DFT results

[WC] VTiCN [No. 160], nitrogen-site oxygen, 25% O substitution: density of states within about 0.4 eV of the Fermi level = 0.364 states/eV per atom
[DFT-PBE] LiFeP [No. 129], neutral phosphorus monovacancy, 24-atom supercell: density of states within about 0.4 eV of the Fermi level = 0.509 states/eV per atom, spin polarisation near the Fermi level = -27.35 %, net spin moment of the cell = 5.62 μB, largest spin moment on one atom = 1.733 μB
[PBE+D3(BJ)] Mg5Pb [No. 155], neutral lead monovacancy, 24-atom supercell (remark: doubtful): density of states within about 0.4 eV of the Fermi level = 0.449 states/eV per atom
[DFT-PBE] zinc-blende TaC, carbon-site nitrogen, 1 out of 16: density of states within about 0.4 eV of the Fermi level = 0.372 states/eV per atom
[r2SCAN+D3(BJ)] Cu3Ag [No. 123], copper-site gold (site 1 of 2), biaxial ε_∥ = -2% on (001), 16.7% Au: density of states within about 0.4 eV of the Fermi level = 0.270 states/eV per atom
[WC] HfZrTi2Ge4Si4 [No. 5]: density of states within about 0.4 eV of the Fermi level = 0.355 states/eV per atom
[DFT-r2SCAN] Pt3TeSe5 [P3m1]: density of states within about 0.4 eV of the Fermi level = 0.255 states/eV per atom
[DFT-PBEsol] ZrVP [No. 62]: density of states within about 0.4 eV of the Fermi level = 0.500 states/eV per atom